Calculated properties

## InPt₄Pd₃ in C2/m, monoclinic
DFT (r2SCAN) results
lightness in the CIE L*a*b* color space: 86
a* (CIELAB colour): 1
yellowness (b*): 5
colour coordinate C* (CIELAB): 5

## Ga₂Pd₃La₂ in Cmcm, orthorhombic
DFT (r2SCAN) results
Pd–Ga nearest-neighbor distance: 2.59 Å
La–Pd nearest-neighbor distance: 3.02 Å